DFT results

orthorhombic Ag₅NiSn₂ (Pmm2) / RPBE / DOS near E_F (about ±0.2 eV) 0.344 states/eV per atom
tetragonal B₂GeLuNi₂ (I4/mmm) / DFT-PBEsol / DOS near E_F (about ±0.2 eV) 0.355 states/eV per atom / unscreened plasma energy averaged over polarisation directions 4.811 eV / intraband plasma energy for polarisation parallel to the basal plane 4.702 eV / intraband plasma energy for polarisation parallel to the c axis 5.021 eV / directionally averaged resistivity–mean free path product 12.57 10⁻¹⁶ Ω m² / (ρλ)_ab 13.50 10⁻¹⁶ Ω m²
monoclinic RhRu₂ (C2/c), ε_[001] = +2.4%, uniaxial / PW91 / DOS near E_F (about ±0.2 eV) 0.899 states/eV per atom
PrVO3 (Pm-3m) / DFT-PBEsol (remark: doubtful: the run may have ended in a false, metastable or unconverged electronic or spin state) / DOS near E_F (about ±0.2 eV) 1.780 states/eV per atom / spin polarisation in the vicinity of the Fermi level 77.49 %
orthorhombic Ba₂O₆RuTi (Amm2), (001) in-plane biaxial strain of +1.5% / PBEsol+U (remark: doubtful) / DOS near E_F (about ±0.2 eV) 0.392 states/eV per atom / spin polarisation in the vicinity of the Fermi level 11.26 % / largest on-site spin moment 0.233 Bohr magnetons / energy difference ΔE with respect to the unstrained lattice 5.821 meV atom⁻¹ / average in-plane stress (tensile positive) 5.045 GPa
orthorhombic CoO₂SSb (Pmm2) / rev-vdW-DF2 (remark: not the ground state) / DOS near E_F (about ±0.2 eV) 0.414 states/eV per atom / spin polarisation in the vicinity of the Fermi level -35.71 % / largest on-site spin moment 1.647 Bohr magnetons
phi-AgIn2 (I4/mcm), +1.6% biaxial strain in the (001) plane / DFT (LDA) (remark: doubtful: the k-mesh, or the interpolation on it, may be too coarse) / DOS near E_F (about ±0.2 eV) 0.394 states/eV per atom / energy difference ΔE with respect to the unstrained lattice 2.933 meV atom⁻¹ / average in-plane stress (tensile positive) 1.067 GPa
orthorhombic IrMoO₅ (Amm2) / DFT-PBEsol (remark: doubtful) / DOS near E_F (about ±0.2 eV) 0.262 states/eV per atom
hexagonal Cl₂InP₂V (P6̄m2) / SCAN / DOS near E_F (about ±0.2 eV) 0.706 states/eV per atom
TiNbRu4Al2 (P4/mmm), -1% biaxial strain in the (001) plane / DFT-PBEsol / DOS near E_F (about ±0.2 eV) 0.601 states/eV per atom / energy difference ΔE with respect to the unstrained lattice 3.897 meV atom⁻¹ / average in-plane stress (tensile positive) -4.251 GPa
orthorhombic As₂CoMn (Pmn2₁), at a pressure of 8 GPa / DFT-PBE / DOS near E_F (about ±0.2 eV) 0.765 states/eV per atom / spin polarisation in the vicinity of the Fermi level -65.07 % / largest on-site spin moment 1.175 Bohr magnetons
cubic Pt₃Zn (Pm3̄m), with the lattice vectors of Pt₃Sn / DFT (LDA) / DOS near E_F (about ±0.2 eV) 0.970 states/eV per atom / Fermi velocity averaged over the Fermi surface 4.049 10⁵ m/s
rhombohedral AsIn₅Sb₄ (R3m), uniaxial [0001] strain of +3%, laterally clamped / DFT-PBEsol / DOS near E_F (about ±0.2 eV) 0.038 states/eV per atom / energy difference ΔE with respect to the unstrained lattice 7.396 meV atom⁻¹ / uniaxial normal stress (compression negative) 2.350 GPa
PbGe3 (P63mc) / DFT-PBE / DOS near E_F (about ±0.2 eV) 0.175 states/eV per atom
orthorhombic BiMo₂O₆Tl (Pmm2) / DFT-PBEsol / DOS near E_F (about ±0.2 eV) 0.328 states/eV per atom
trigonal ReSTe₃W (P3m1) / rev-vdW-DF2 / DOS near E_F (about ±0.2 eV) 0.579 states/eV per atom